Relaxed structures from a DFT study of these cases:
- Mg in place of one Si atom in the top plane of the Ni/Si-terminated NiSi(010) surface; axes b < a < c
- Mg in place of one Si atom 1.6 Å below the Ni/Si-terminated NiSi(010) surface; axes b < a < c
- Mg in place of one Si atom 3.3 Å below the Ni/Si-terminated NiSi(010) surface; axes b < a < c
- Mg in place of one Si atom 5.0 Å below the Ni/Si-terminated NiSi(010) surface; axes b < a < c

They can include metastable forms, forms that only their symmetry keeps from distorting, and reference structures, such as a clean host or a free molecule. Many lattices were held, and may come from another functional. Learned potentials proposed many of the starting structures, and made any amorphous part.

A slab (1 Mg, 28 Ni and 27 Si atoms), relaxed in rev-vdW-DF2 with the first 16 atoms held:
56
Lattice="7.6088 0 0 -0.6272 7.5829 0 0 0 23.6" pbc="T T F"
Ni 6.301 1.15 5.5
Ni 0.941 2.583 5.5
Si 3.208 2.787 5.5
Si 6.317 3.427 5.5
Ni 2.183 4.942 5.5
Ni 4.431 6.374 5.5
Si 6.699 6.578 5.5
Si 2.199 7.218 5.5
Si 4.782 0.365 7.181
Si 0.283 1.005 7.181
Ni 2.55 1.209 7.181
Ni 4.799 2.641 7.181
Si 0.664 4.156 7.181
Si 3.774 4.796 7.181
Ni 6.041 5 7.181
Ni 0.681 6.433 7.181
Si 3.193 2.791 8.832
Si 6.32 3.413 8.834
Si 6.687 6.584 8.837
Si 2.203 7.204 8.836
Ni 6.291 1.141 8.864
Ni 0.928 2.572 8.868
Ni 2.17 4.931 8.88
Ni 4.424 6.364 8.864
Si 4.771 0.37 10.518
Si 0.279 0.988 10.528
Ni 2.55 1.212 10.504
Ni 4.797 2.643 10.512
Si 0.633 4.148 10.528
Si 3.792 4.77 10.513
Ni 6.048 4.998 10.517
Ni 0.674 6.439 10.519
Ni 2.18 4.924 12.119
Ni 6.286 1.139 12.188
Ni 0.912 2.563 12.193
Si 3.178 2.786 12.192
Si 6.305 3.405 12.201
Ni 4.424 6.372 12.171
Si 6.682 6.595 12.201
Si 2.23 7.218 12.167
Ni 0.734 6.443 13.735
Ni 4.757 2.65 13.844
Si 0.623 4.191 13.843
Si 3.755 4.81 13.846
Ni 6.023 5.004 13.792
Si 4.787 0.372 13.888
Si 0.265 0.917 13.919
Ni 2.543 1.187 13.851
Ni 6.247 1.159 15.407
Ni 0.869 2.564 15.371
Ni 2.111 4.93 15.388
Ni 4.364 6.358 15.399
Si 3.126 2.88 15.454
Si 6.323 3.456 15.491
Si 2.247 7.172 15.503
Mg 6.973 6.417 15.92

A slab (1 Mg, 28 Ni and 27 Si atoms), relaxed in rev-vdW-DF2 with the first 16 atoms held:
56
Lattice="7.6088 0 0 -0.6272 7.5829 0 0 0 23.6" pbc="T T F"
Ni 6.301 1.15 5.5
Ni 0.941 2.583 5.5
Si 3.208 2.787 5.5
Si 6.317 3.427 5.5
Ni 2.183 4.942 5.5
Ni 4.431 6.374 5.5
Si 6.699 6.578 5.5
Si 2.199 7.218 5.5
Si 4.782 0.365 7.181
Si 0.283 1.005 7.181
Ni 2.55 1.209 7.181
Ni 4.799 2.641 7.181
Si 0.664 4.156 7.181
Si 3.774 4.796 7.181
Ni 6.041 5 7.181
Ni 0.681 6.433 7.181
Si 3.2 2.782 8.831
Si 6.328 3.406 8.825
Si 6.694 6.585 8.842
Si 2.199 7.208 8.841
Ni 6.29 1.138 8.888
Ni 0.939 2.574 8.857
Ni 2.164 4.933 8.853
Ni 4.419 6.368 8.897
Si 4.744 0.38 10.548
Si 0.337 0.992 10.492
Ni 2.569 1.223 10.521
Ni 4.79 2.652 10.528
Si 0.639 4.164 10.517
Si 3.752 4.715 10.482
Ni 6.053 4.985 10.48
Ni 0.686 6.447 10.541
Ni 6.348 1.213 12.04
Ni 4.404 6.262 12.006
Ni 0.938 2.61 12.185
Si 6.302 3.463 12.211
Ni 2.162 4.922 12.173
Si 6.649 6.628 12.189
Si 2.198 7.21 12.24
Si 3.207 2.735 12.282
Mg 4.958 0.258 13.907
Si 0.171 1.088 13.894
Ni 2.477 1.162 13.938
Ni 4.817 2.751 13.904
Si 0.616 4.207 13.865
Si 3.767 4.869 13.855
Ni 6.016 5.085 13.856
Ni 0.61 6.475 13.915
Ni 0.889 2.641 15.428
Si 3.167 2.824 15.446
Ni 2.144 4.877 15.423
Si 6.573 6.73 15.539
Si 2.294 7.117 15.494
Ni 6.365 1.264 15.647
Si 6.352 3.546 15.588
Ni 4.385 6.128 15.672

A slab (1 Mg, 28 Ni and 27 Si atoms), relaxed in rev-vdW-DF2 with the first 16 atoms held:
56
Lattice="7.6088 0 0 -0.6272 7.5829 0 0 0 23.6" pbc="T T F"
Ni 6.301 1.15 5.5
Ni 0.941 2.583 5.5
Si 3.208 2.787 5.5
Si 6.317 3.427 5.5
Ni 2.183 4.942 5.5
Ni 4.431 6.374 5.5
Si 6.699 6.578 5.5
Si 2.199 7.218 5.5
Si 4.782 0.365 7.181
Si 0.283 1.005 7.181
Ni 2.55 1.209 7.181
Ni 4.799 2.641 7.181
Si 0.664 4.156 7.181
Si 3.774 4.796 7.181
Ni 6.041 5 7.181
Ni 0.681 6.433 7.181
Ni 6.297 1.133 8.842
Si 6.372 3.428 8.801
Si 6.68 6.585 8.833
Si 2.201 7.177 8.813
Ni 0.929 2.576 8.882
Si 3.189 2.798 8.851
Ni 2.165 4.928 8.869
Ni 4.415 6.361 8.894
Ni 2.501 1.158 10.413
Ni 4.888 2.678 10.37
Si 4.716 0.412 10.52
Si 0.246 0.982 10.534
Si 3.779 4.773 10.546
Ni 6.06 5.004 10.511
Ni 0.645 6.436 10.524
Si 0.685 4.155 10.578
Ni 6.223 1.152 12.188
Ni 0.835 2.544 12.183
Si 6.244 3.422 12.217
Ni 2.181 5.022 12.194
Ni 4.388 6.416 12.196
Si 6.653 6.576 12.213
Si 2.138 7.304 12.229
Mg 3.323 2.659 12.269
Si 0.678 4.143 13.824
Si 0.231 0.999 13.891
Si 3.786 4.828 13.896
Ni 6.072 5.008 13.899
Ni 0.623 6.42 13.873
Si 4.769 0.443 13.957
Ni 2.483 1.104 14.046
Ni 4.951 2.71 14.127
Ni 0.919 2.559 15.429
Si 3.145 2.863 15.427
Ni 2.114 4.889 15.441
Ni 4.415 6.364 15.443
Ni 6.334 1.117 15.532
Si 6.495 3.475 15.642
Si 6.682 6.621 15.572
Si 2.26 7.104 15.562

A slab (1 Mg, 28 Ni and 27 Si atoms), relaxed in rev-vdW-DF2 with the first 16 atoms held:
56
Lattice="7.6088 0 0 -0.6272 7.5829 0 0 0 23.6" pbc="T T F"
Ni 6.301 1.15 5.5
Ni 0.941 2.583 5.5
Si 3.208 2.787 5.5
Si 6.317 3.427 5.5
Ni 2.183 4.942 5.5
Ni 4.431 6.374 5.5
Si 6.699 6.578 5.5
Si 2.199 7.218 5.5
Si 4.782 0.365 7.181
Si 0.283 1.005 7.181
Ni 2.55 1.209 7.181
Ni 4.799 2.641 7.181
Si 0.664 4.156 7.181
Si 3.774 4.796 7.181
Ni 6.041 5 7.181
Ni 0.681 6.433 7.181
Ni 0.916 2.502 8.754
Si 3.162 2.824 8.842
Ni 2.209 4.99 8.788
Ni 6.286 1.137 8.881
Si 6.31 3.421 8.859
Ni 4.421 6.4 8.885
Si 6.697 6.549 8.888
Si 2.194 7.248 8.861
Ni 5.953 4.996 10.547
Ni 0.688 6.558 10.546
Si 4.768 0.401 10.551
Si 0.279 1.074 10.562
Ni 2.549 1.274 10.557
Ni 4.751 2.682 10.56
Mg 0.748 4.085 10.594
Si 3.673 4.836 10.565
Ni 6.28 1.134 12.232
Ni 4.428 6.409 12.215
Si 6.697 6.554 12.192
Si 2.196 7.261 12.245
Si 3.151 2.818 12.28
Si 6.294 3.423 12.253
Ni 0.906 2.464 12.416
Ni 2.239 5.007 12.364
Si 4.793 0.365 13.938
Ni 4.787 2.646 13.909
Si 0.642 4.189 13.89
Ni 6.054 5.026 13.933
Ni 0.658 6.449 13.913
Si 0.247 0.927 13.977
Ni 2.559 1.17 13.967
Si 3.829 4.827 13.964
Ni 0.907 2.562 15.406
Ni 2.152 4.92 15.443
Ni 6.26 1.12 15.519
Si 3.148 2.863 15.514
Si 6.391 3.393 15.528
Ni 4.421 6.37 15.523
Si 6.682 6.629 15.633
Si 2.278 7.167 15.569
